Computed values

Q: What does N12 give for Zr2NiPb in P21/m?
A: The energy of formation is -0.26 eV/atom.